DFT results

WPt3 (space group I4/mmm), -2.25% biaxial strain in the (001) plane, other dimensions held; PET-OMat-S (machine-learned potential) (remark: without LO-TO splitting); highest optical phonon frequency at Γ: 194 cm⁻¹
NaLaHf₂O₆ (space group P4/mmm, No. 123), at 12 GPa; PET-OMAD-S (machine-learned potential); cell volume per atom: 12.8 Å3/atom
PbHg2SSe2 (space group P-3m1); PBE; D_calc: 8.828 g/cm³; mean distance to the closest neighbouring atom: 2.893 Å; a-axis lattice constant: 4.148 Å; c lattice constant: 10.08 Å; average of the 6 shortest interatomic distances from the Hg site: 2.873 Å
TiPtS₂Se₂ (space group P3m1, No. 156); PBE+D3(BJ); E_form: -0.83 eV/atom